| compound | system | functional | remark | result |
|---|---|---|---|---|
| CuBiP2Se6 monolayer isostructural with monolayer CuInP2S6 | relaxed from a polar starting point, upward polarization | r²SCAN | not checked against measurements | calculated E_gap 1.70 eV |
| N-substituted BaZrO3 perovskite (2 N replacing O, 1 O vacancy, 8-f.u. cell) | unstressed, most stable arrangement identified, Pm space group | HSE06 on r2SCAN+rVV10 geometries | not checked against measurements | calculated E_gap 3.18 eV |
| silicon-doped zinc blende Zn0.67Mg0.33O, 2.08% of cation sites, with vacancy compensation on 2.08% of cation sites | σ = 0, single SQS configuration, Zn30Mg16SiO48 | r²SCAN | the same calculation in HSE06 missed its lab check | calculated E_gap (counting any defect levels) 1.64 eV |
| polar Pca2₁ HfO2 with cation-site fractions of 6.25% Ba and 12.5% Ta | unstressed, one Hf26Ta4Ba2O64 SQS, uniform polarization inversion, polar → tetragonal → reversed polar | HSE06 on r2SCAN+rVV10 geometries | the tetragonal structure is no minimum here, so the path may pass by others | calculated E_gap (at the transition state) 4.88 eV |
| zinc blende AlN with Li on 8.33% of the cation sites and V on 8.33% of the cation sites | stress-free, one quasi-random Al40Li4V4N48 cell | HSE06 on r2SCAN+rVV10 geometries | this method missed its lab check; an electronic state is unsure; a structure has almost no gap, so the k-mesh may be too coarse | calculated E_gap (counting any defect levels) 0.85 eV |
| polar orthorhombic (Pca21) Hf0.5Zr0.5O2 with Gd on 12.5% of the cation sites and compensating vacancies on 3.12% of the O sites | (001) thin film, in-plane biaxial strain +2%, one Hf14Zr14Gd4O62 quasirandom supercell, homogeneous ferroelectric switching along the polar/spacer layer-exchange path | HSE06 on r2SCAN+rVV10 geometries | 4f levels left out | calculated E_gap (at the transition state) 5.39 eV |
| N,F-codoped polar orthorhombic HfO2 (Pca2_1) with N on 3.12% and F on 3.12% of the anion sites | tetragonal-phase-mediated homogeneous ferroelectric switching, Hf32O60N2F2 supercell, zero external stress | HSE06 on r2SCAN+rVV10 geometries | the tetragonal structure is distorted | calculated E_gap (at the transition state) 5.93 eV |
| polar orthorhombic (Pca21) ZrO2 with Lu on 6.25% of the cation sites and compensating vacancies on 1.56% of the O sites | coherent with the (111) plane of the polar phase at +2% biaxial strain, in its own most stable orientation, one SQS supercell (Zr30Lu2O63) | r²SCAN | not checked against measurements | calculated E_gap (counting any defect levels) 3.88 eV |
| polar Pca2₁ Hf0.5Zr0.5O2 with cation-site fractions of 6.25% Y and 6.25% P | σ = 0, single SQS configuration, Hf14Zr14Y2P2O64 | PBEsol | not checked against measurements | calculated E_gap (counting any defect levels) 3.83 eV |
| antipolar o-Hf0.5Zr0.5O2 (Pbca) with 18.8% Cr cation substitution compensated by 4.69% vacancies on the O sublattice | σ = 0, single SQS configuration, Hf13Zr13Cr6O61 | r2SCAN+rVV10 | not checked against measurements | calculated E_gap (counting any defect levels) 1.52 eV |
| wurtzite-structure AlN containing 16.7 at.% magnesium and 16.7 at.% titanium relative to total cations | (0001) film, 0% biaxial strain, Al32Mg8Ti8N48 SQS cell, homogeneous polarization switching via the h-BN-like structure | HSE06 on r2SCAN+rVV10 geometries | - | calculated E_gap (at the transition state) 1.45 eV |
| rock-salt ZnO co-doped with 4.17 at.% Li and 4.17 at.% Y (cation basis) | σ = 0, single SQS configuration, Zn44Li2Y2O48 | PBEsol | the same calculation in HSE06 missed its lab check | calculated E_gap (counting any defect levels) 1.10 eV |
| wurtzite-structure AlN containing 12.5 at.% boron and 12.5 at.% gadolinium relative to total cations | zero stress, single Al36B6Gd6N48 SQS, lowest-energy unconstrained switching path found, 48 f.u. reversed | HSE06 on r2SCAN+rVV10 geometries | 4f levels left out | calculated E_gap (at the transition state) 3.55 eV |
| zinc blende Al0.75Sc0.25N with Zn on 8.33% of the cation sites and Hf on 8.33% of the cation sites | stress-free, one quasi-random Al28Sc12Hf4Zn4N48 cell | HSE06 on r2SCAN+rVV10 geometries | this method missed its lab check | calculated E_gap (counting any defect levels) 3.04 eV |
| zb-AlN:Be,Ti with Be on 16.7% and Ti on 16.7% of cation sites | σ = 0, single SQS configuration, Al32Be8Ti8N48 | r²SCAN | the same calculation in HSE06 missed its lab check | calculated E_gap (counting any defect levels) 2.59 eV |
| wurtzite-structure AlN containing 16.7 at.% indium and 16.7 at.% yttrium relative to total cations | zero stress, single Al32In8Y8N48 SQS, lowest-energy unconstrained switching path found, 48 f.u. reversed | HSE06 on r2SCAN+rVV10 geometries | - | calculated E_gap (at the transition state) 3.32 eV |